DFT results

| Compound | Symmetry | Case | observed | Functional | Remark | Result |
|---|---|---|---|---|---|---|
| HfSnS2Se2 | C2/m | P substituting for S (next to 3 Sn), 1 in 8 | - | r2SCANh | doubtful | theoretical largest energy gap near the Fermi level 0.671 eV; net spin magnetic moment per cell 1 Bohr magnetons; highest spin magnetic moment among all atomic sites 0.235 Bohr magnetons |
| Sb2Se3 | P21/m | (010) surface, 8.0 Å film | Sb2Se3 (Pnma): electron affinity 4.15 eV | SOGGA | - | conduction band minimum below the vacuum level 3.89 eV |
| tetragonal Ag₂Pd₉Mo | No. 123 | neutral palladium vacancy (site 2 of 4), 24-atom supercell | - | BEEF-vdW | - | density of states within about 0.4 eV of the Fermi energy 0.945 states/eV per atom |
| tetragonal ScBa₂O₄ | No. 139 | (001) facet, 19.8 Å thick film | - | r2SCAN+rVV10 | - | workfunction 4.37 eV |
| spinel SnGe₂N₄ | - | - | - | PET-MAD-S 1.6 (machine-learned potential) | - | enthalpy of mixing ΔH_mix from the Fd3̄m end members Ge₃N₄ and Sn₃N₄ 36.81 meV per atom; Poisson's ratio (Voigt–Reuss–Hill average) 0.245; HV (empirical estimate) 19.69 GPa; longitudinal wave velocity of the polycrystalline aggregate 7.465 km/s; aggregate shear-wave velocity VS 4.338 km/s; Debye temperature (elastic) 645.2 K |
| hexagonal ordered Hf₀.₅Zr₀.₅B₂ | No. 191 | (112̄0) facet, 4.7 Å thick film | - | HISS+SOC | - | theoretical band gap 0.00 eV |
| hexagonal Bi₃Ga₃Sc₁₀ | No. 189 | neutral interstitial scandium, supercell size: 32 atoms, reference: pure elements | - | HSE06 | doubtful: it includes the strain energy of another functional's geometry | E_f 2.57 eV |
| Cs2Li2HfSe4 | C222 | Sr substituting for Cs, 1 in 8 | - | r2SCAN | - | a-axis length 6.308 angstrom; cell length b 14.24 angstrom; c-axis lattice parameter 6.346 angstrom; ⟨dNN⟩ (dopant site, 16-fold coordination) 3.955 angstrom; lattice volume change on a per-atom basis -1.505 % |
| Zr2Ti2As4TeSe3 | C2 | - | - | PET-OMAD-S (machine-learned potential) | - | K0 89 GPa |
| IrCo5Al6 | C2/m | Cu substituting for Co (site 1 of 3), 1 in 15 | - | vdW-DF2 | - | density of states within about 0.4 eV of the Fermi energy 0.482 states/eV per atom |
| SnGeSTe | Pm | sheet, 2 layers | - | SCAN+rVV10 | doubtful | IP 5.03 eV |
| monoclinic Sn₃Ti₂S₆Se₄ | No. 12 | nanosheet, 2 ML | - | LDA | - | theoretical band gap 0.00 eV |
| orthorhombic NiCoAs | No. 62 | (010) facet, 5.2 Å thick film | - | r2SCAN | - | density of states within about 0.2 eV of the Fermi energy 0.677 states/eV per atom |
| Ba2ZnReO6 | Fm-3m | - | - | r2SCAN+rVV10 | - | highest spin magnetic moment among all atomic sites 0.557 Bohr magnetons |
| ilmenite-type calcium stannate | - | (101̄1) facet, 13.6 Å thick film | - | HSE06 | - | surface energy 1.36 J/m^2 |
| triclinic Sn₃ZrSe₈ | No. 2 | sulfur at the selenium position (site 1 of 4), 1 in every 16 substituted | - | PET-OMat-S (machine-learned potential) | doubtful: it includes the strain energy of another functional's geometry | substitution energy E_sub -0.12 eV |
| cubic MnUBa₂O₆ | No. 225 | - | a = 8.52 Å ((NH4)3FeF6 type) | PBEsol | - | a-axis length 8.357 angstrom |
| Rh2PtNi | P4/mmm | - | - | PBEsol+DMFT | - | maximum dynamically screened moment of a d shell in the paramagnetic state 0.356 Bohr magnetons; max. instantaneous d moment 1.285 Bohr magnetons |
| Nb2Sn3Pb | Fdd2 | - | - | HSE06 | - | volume per atom 22.6 A^3/atom |
| cubic NbBaO₃ | - | arsenic at the niobium position, 1 in every 7 substituted | - | r2SCAN | - | a-axis length 4.129 angstrom; ⟨dNN⟩ (dopant site, 6-fold coordination) 2.195 angstrom; lattice volume change on a per-atom basis 2.189 % |
| orthorhombic CrHf₂N₃ | No. 71 | (001) facet, 9.2 Å thick film | - | r2SCAN | - | surface energy 2.79 J/m^2 |
| monoclinic Mo₄W₃Ta₄ | No. 12 | (110) facet, 4.4 Å thick film | - | r2SCAN+SOC | - | workfunction 4.48 eV |
| Mn₂NbS₆ | - | nanosheet | - | PBEsol | - | density of states within about 0.4 eV of the Fermi energy 0.424 states/eV per atom; electron spin polarization in an energy window around EF -36.67 %; highest spin magnetic moment among all atomic sites 2.190 Bohr magnetons |
| Bi2Te2S | C2/m | - | - | r2SCAN+D3(BJ) | - | Voigt–Reuss–Hill shear modulus 18.95 GPa; Hill-averaged Young's modulus 47.13 GPa; Poisson's ratio (Voigt–Reuss–Hill average) 0.244 |
| fergusonite lutetium niobate | - | - | - | LAK | doubtful: it includes the strain energy of another functional's geometry | formation energy per atom -3.40 eV per atom |
| triclinic In₂Pt₂Sr | No. 2 | lead at the indium position (4-fold site), 1 in every 12 substituted | - | optB88-vdW | doubtful: it includes the strain energy of another functional's geometry | substitution energy E_sub 0.63 eV |
| CaHOF | Pmn21 | (010) surface, 11.1 Å film | - | SevenNet-0 (machine-learned potential) | - | surface energy 0.43 J/m^2 |
| rhombohedral magnesium orthovanadate | No. 166 | niobium at the vanadium position, 1 in every 4 substituted | undoped Mg3V2O8 (Cmce): optical gap 3.85 eV (fundamental absorption boundary, optical absorption) | DD-PBE0 | - | theoretical largest energy gap near the Fermi level 6.043 eV; theoretical HOMO-LUMO energy gap ΔEHL 6.043 eV |
| orthorhombic Au₅PdCa₆ | No. 65 | (010) facet, 15.1 Å thick film | - | PBEsol | - | workfunction 2.93 eV |
| tetragonal Co₂PrB₂ | No. 139 | (101) facet, 9.9 Å thick film | - | PBEsol+SOC | doubtful | density of states within about 0.2 eV of the Fermi energy 1.610 states/eV per atom |
| V3Mo4 | R-3 | Re substituting for Mo (next to 2 Mo and 6 V), 1 in 16 | - | PBEsol | - | density of states within about 0.4 eV of the Fermi energy 0.677 states/eV per atom |
| CoCrP2 | P21/m | (010) surface, 7.7 Å film | - | r2SCAN | doubtful: it includes the strain energy of another functional's geometry | surface energy 1.83 J/m^2 |